Computed values

## a-SiCN:H with 39 at.% H (modeled as Si36N22C28H54), reaction Si-CH3 + CH3OH → Si-OCH3 + CH4 of one molecule with one Si-CH3 bond, for a single 1.86 Å bond selected for a low-lying final state, target Si attached to 1 H, 2 N and 1 C, leaving C to 3 H and 1 Si at 105°, 107° and 120° to the bond
transition-state theory on r2SCAN+rVV10 results
remark: not checked against measurements; the glass is a bond-switching model; no tunnelling or back reaction
log₁₀ A (pre-exponential factor A in s⁻¹, with zero-point correction, 900 °C): 12.7